Computed values

According to EAM (force field), CoPd4Ni2Cu in P4mm (-1% biaxial strain in the (001) plane) has a strain energy of 1.037 meV atom⁻¹ and an avg. in-plane stress (+ = tension) of -1.293 GPa. At the PET-MAD-S 1.6 (machine-learned potential) level, In4Ga2P5As in P3m1 (uniaxial [1-100] strain of +4.5%, laterally clamped) shows a strain energy of 16.48 meV atom⁻¹ and an applied uniaxial stress (σ > 0 for tension) of 4.735 GPa. According to rVV10, 2H-WS2 (+1.2% shear, axes [1-100] and [0001]) has a strain energy of 0.120 meV atom⁻¹ and a shearing stress of 0.171 GPa. According to DFT (r2SCAN), Ag3AuHg2O8 in P-1 (+2% [100] uniaxial strain) has a strain energy of 1.335 meV atom⁻¹ and an applied uniaxial stress (σ > 0 for tension) of 1.778 GPa. At the EAM (force field) level, W5Mo4 in I4/mmm (+1.5% [110] uniaxial strain) shows a strain energy of 4.009 meV atom⁻¹ and an applied uniaxial stress (σ > 0 for tension) of 5.423 GPa. At the DFT (r2SCAN) level, In4N3P in Cm (under biaxial strain of +2.4% in the (001) plane) shows a strain energy of 10.84 meV atom⁻¹ and an avg. in-plane stress (+ = tension) of 4.177 GPa. At the DFT (LDA) level, Cd3STe2 in Imm2 (under biaxial strain of -3% in the (001) plane) shows a strain energy of 8.324 meV atom⁻¹ and an avg. in-plane stress (+ = tension) of -1.505 GPa. At the PET-MAD-S 1.6 (machine-learned potential) level, Au2AgIn2Sn in R3m (under biaxial strain of -3.6% in the (0001) plane) shows a strain energy of 15.51 meV atom⁻¹ and an avg. in-plane stress (+ = tension) of -2.975 GPa. At the DFT (PBEsol) level, Al2InGa5As7Sb in Pm (+0.5% uniaxial strain along [001]) shows a strain energy of 0.192 meV atom⁻¹ and an applied uniaxial stress (σ > 0 for tension) of 0.549 GPa. According to PET-MAD-S 1.6 (machine-learned potential), Ta2GaC MAX phase (under biaxial strain of +1% in the (0001) plane) has a strain energy of 2.183 meV atom⁻¹ and an avg. in-plane stress (+ = tension) of 2.380 GPa. According to CHGNet 0.3.0 (machine-learned potential), Mg4HgPbSe4Te2 in Cm (biaxially strained by +3% in the (010) plane, cell otherwise fixed) has a strain energy of 11.28 meV atom⁻¹ and an avg. in-plane stress (+ = tension) of 1.926 GPa. At the PET-OMat-S (machine-learned potential) level, CrRh5 in P4/mmm (uniaxial [100] strain of +2.4%, laterally clamped) shows a strain energy of 10.21 meV atom⁻¹ and an applied uniaxial stress (σ > 0 for tension) of 9.622 GPa.